DFT results

Compound, Symmetry, Method, Remark, Energy of the lowest-lying plasmon mode for the most conducting or the mean polarization [eV]
Cu3NiSi4Y4, "P-6m2, #187", "r²SCAN, for the best-conducting or the mean polarisation", above a zero of ε1 at 0.42 eV that is too damped to count, 15.17
CdTaS2, P63/mmc, "r²SCAN+rVV10, for the best-conducting or the mean polarisation", -, 1.65